Task: estimate the r²SCAN+rVV10 result for C16H28N6O18P4Zn2 (P-1).
Answer: C11 37.2 GPa, C12 26.5 GPa, C13 14.6 GPa, C22 60.0 GPa, C23 30.0 GPa and C33 70.9 GPa

Q: What does r²SCAN+rVV10 give for Y4GeSiTe2 (P2/m)?
A: The C46 is 17.4 GPa.

Q: What does r²SCAN+rVV10 give for C12H10Eu2O16 (P-1)?
A: The C44 is 38.9 GPa, the C55 is 20.1 GPa, the C66 is 30.4 GPa, the C14 is 10.5 GPa, the C15 is -7.9 GPa and the C16 is 4.2 GPa.

Task: estimate the r²SCAN result for MgZr2O5 (Cmcm).
Answer: C11 276 GPa, C12 131 GPa, C13 83.3 GPa, C22 275 GPa, C23 85.9 GPa and C33 244 GPa

Task: estimate the r²SCAN result for Ni2AlSi2 (P-3m1).
Answer: C11 267 GPa, C12 135 GPa, C13 98.2 GPa, C33 334 GPa, C44 52.6 GPa and C14 -21.1 GPa

Task: estimate the r²SCAN result for Zn2As2O7 (C2/m).
Answer: C11 164 GPa, C12 89.1 GPa, C13 99.2 GPa, C22 183 GPa, C23 118 GPa and C33 221 GPa

Task: estimate the r²SCAN result for intermetallic Ca8Al3 (P-1).
Answer: C44 21.0 GPa, C55 21.3 GPa, C66 20.5 GPa, C14 0.2 GPa, C15 1.2 GPa and C16 0.8 GPa

Task: estimate the r²SCAN result for RbGdW2O8 (C2/c).
Answer: C46 -15.0 GPa

Task: estimate the r²SCAN+rVV10 result for Zn2P2Se6 (C2/m).
Answer: C44 7.3 GPa, C55 6.9 GPa, C66 35.7 GPa, C15 2.6 GPa, C25 -2.8 GPa and C35 -0.4 GPa

Q: What does r²SCAN+U give for LaTi11O20 (lanthanum titanium oxide) (P-1)?
A: The C24 is -3.0 GPa, the C25 is -7.5 GPa, the C26 is 6.9 GPa, the C34 is -5.0 GPa, the C35 is -14.7 GPa and the C36 is -2.3 GPa.

Q: What does r²SCAN give for intermetallic ScCu6Al6 (Immm)?
A: The C11 is 230 GPa, the C12 is 63.0 GPa, the C13 is 82.3 GPa, the C22 is 284 GPa, the C23 is 49.9 GPa and the C33 is 258 GPa.

Task: estimate the r²SCAN result for TiV3Ga2C2 (P3m1).
Answer: C11 342 GPa, C12 92.7 GPa, C13 108 GPa, C33 326 GPa, C44 141 GPa and C14 -2.0 GPa

Q: What does r²SCAN give for intermetallic Sc2FeCo3 (R-3m)?
A: The C11 is 212 GPa, the C12 is 109 GPa, the C13 is 90.0 GPa, the C33 is 235 GPa, the C44 is 40.3 GPa and the C14 is 26.8 GPa.

Task: estimate the r²SCAN result for Au3Ge4 (gold germanide) (C2/m).
Answer: C11 131 GPa, C12 92.3 GPa, C13 70.1 GPa, C22 108 GPa, C23 73.3 GPa and C33 125 GPa

Q: What does r²SCAN give for YNiCuGe2 (yttrium nickel copper germanide) (I-4m2)?
A: The C11 is 205 GPa, the C12 is 57.7 GPa, the C13 is 94.5 GPa, the C33 is 188 GPa, the C44 is 62.9 GPa and the C66 is 49.6 GPa.

Task: estimate the r²SCAN result for intermetallic Cu4In (I4/m).
Answer: C16 -22.3 GPa

Q: What does r²SCAN give for BaSrAgSn (F-43m) (remark: elastically unstable)?
A: The C11 is 29.8 GPa, the C12 is 32.4 GPa and the C44 is 21.1 GPa.

Q: What does r²SCAN give for VAg2O3F (P21/c)?
A: The C44 is 26.0 GPa, the C55 is 16.2 GPa, the C66 is 15.3 GPa, the C15 is 10.4 GPa, the C25 is 5.8 GPa and the C35 is 5.5 GPa.

Task: estimate the r²SCAN+rVV10 result for SrIn2S4 (strontium indium sulfide) (Fddd).
Answer: C44 17.5 GPa, C55 21.6 GPa and C66 16.8 GPa

Q: What does r²SCAN give for Sc3PdAu2In3 (P-62m)?
A: The C11 is 182 GPa, the C12 is 79.9 GPa, the C13 is 83.5 GPa, the C33 is 113 GPa and the C44 is 67.8 GPa.

Task: estimate the r²SCAN result for Ca2CuP (calcium copper phosphide) (Amm2).
Answer: C44 28.5 GPa, C55 44.7 GPa and C66 40.8 GPa

Q: What does r²SCAN give for Ca3Al2O6 (calcium aluminum oxide) (I4/mmm)?
A: The C11 is 230 GPa, the C12 is 175 GPa, the C13 is 66.1 GPa, the C33 is 279 GPa, the C44 is 80.2 GPa and the C66 is 160 GPa.

Q: What does r²SCAN give for Ga2Sc6ON (Fm-3m)?
A: The C11 is 239 GPa, the C12 is 53.0 GPa and the C44 is 81.8 GPa.

Task: estimate the r²SCAN result for B20 CoGe (P213).
Answer: C11 249 GPa, C12 106 GPa and C44 93.0 GPa